First-principles data

* (010)-oriented Si2GeN4 surface (P21/m, no. 11), t_film = 4.4 Å: PBEsol surface energy γ 2.8 J/m²
* (100)-oriented Ca2Cu3O5 surface (Cmmm, no. 65), t_film = 7.7 Å: HSE06 (remark: doubtful: it includes the strain energy of another functional's geometry) surface energy γ 1.0 J/m²
* (10-10)-oriented La6IrCo surface (R-3, no. 148), t_film = 7.8 Å: r2SCAN surface energy γ 0.6 J/m²
* (001)-oriented iron metagermanate clinopyroxene surface (C2/c, no. 15), t_film = 5.0 Å: PET-OMat-S (machine-learned potential) surface energy γ 0.8 J/m²
* TaV2N (C2/m), (001) surface, 8.4 Å film: r2SCAN (remark: doubtful) surface energy γ 3.5 J/m²
* (11-20)-oriented Al3B2As5 surface (R3m, no. 160), t_film = 7.5 Å: PET-OMAD-S (machine-learned potential) surface energy γ 0.6 J/m²
* (100)-oriented SrMgGaGe2 surface (I-4m2, no. 119), t_film = 8.6 Å: HSE12s (remark: doubtful: it includes the strain energy of another functional's geometry) surface energy γ 0.8 J/m²
* MgNi2Cu3 (R-3m), (0001) surface, 6.3 Å film: r2SCAN surface energy γ 1.3 J/m²
* BaZnO2 (Pnma), (100) surface, 11.9 Å film: r2SCAN surface energy γ 1.0 J/m²
* (10-10)-oriented Ti5Co surface (P63/mmc, no. 194), t_film = 14.1 Å: BEEF-vdW (remark: doubtful: it includes the strain energy of another functional's geometry) surface energy γ 1.8 J/m²
* (110)-oriented CoPtNi2 surface (P4mm, no. 99), t_film = 3.7 Å: PBEsol surface energy γ 2.5 J/m²
* Mg3PdAu (Cmcm), (001) surface, 9.4 Å film: PET-OMat-S (machine-learned potential) surface energy γ 0.8 J/m²
* (100)-oriented LaZnNiGe2 surface (I-4m2, no. 119), t_film = 6.2 Å: PET-OMat-S (machine-learned potential) surface energy γ 1.1 J/m²
* (100)-oriented RbMoPO5Cl surface (P4/nmm, no. 129), t_film = 6.5 Å: SOGGA (remark: doubtful: it includes the strain energy of another functional's geometry) surface energy γ 0.2 J/m²
* (100)-oriented Pd3Au3Cu2 surface (Immm, no. 71), t_film = 7.8 Å: HSE12 (remark: doubtful: it includes the strain energy of another functional's geometry) surface energy γ 1.4 J/m²
* (110)-oriented AuCuSi surface (F-43m, no. 216), t_film = 10.1 Å: SevenNet-0 (machine-learned potential) surface energy γ 0.6 J/m²
* α-cristobalite BeF2 (P41212), (001) surface, 8.3 Å film: WC (remark: doubtful: it includes the strain energy of another functional's geometry) surface energy γ 1.0 J/m²
* (110)-oriented half-Heusler VRuSb surface, t_film = 12.7 Å: MACE-MPA-0+D3(BJ) (machine-learned potential) surface energy γ 1.9 J/m²
* NiAu2In (I4/mmm), (100) surface, 6.1 Å film: SevenNet-l3i5 (machine-learned potential) surface energy γ 0.9 J/m²
* (100)-oriented Li2CdSiS4 surface (I-4, no. 82), t_film = 14.0 Å: PBEsol surface energy γ 0.6 J/m²
* (110)-oriented MgHgS2 surface (Pmc21, no. 26), t_film = 10.6 Å: r2SCAN surface energy γ 0.4 J/m²
* GaAl5 (P-6m2), (11-20) surface, 5.7 Å film: optB88-vdW (remark: doubtful: it includes the strain energy of another functional's geometry) surface energy γ 0.9 J/m²
* Sc3Mn2PdGe3 (Amm2), (010) surface, 16.9 Å film: HSE06 (remark: not the ground state; doubtful: it includes the strain energy of another functional's geometry) surface energy γ 1.7 J/m²
* (110)-oriented IrRh4 surface (I4/m, no. 87), t_film = 12.7 Å: PET-OMAD-S (machine-learned potential) surface energy γ 2.8 J/m²